According to HSE06, the V_N + 2F defect close to the Al₂SiO₅/GaN(0001) interface (1.5 Å into the GaN from interface 1, the Ga face, (0001), of GaN against Al2SiO5) (remark: one site in one model; the defect moves or rebonds away from this site; includes a wider rearrangement of the stack; not checked against measurements) has a binding energy (positive if bound) relative to 2 separate atoms of interstitial F 5.1 Å into the GaN (Fermi level at the VBM of GaN) of 6.32 eV and a binding energy (positive if bound) relative to 2 separate atoms of interstitial F 5.1 Å into the GaN (Fermi level at mid-gap of GaN) of 6.32 eV.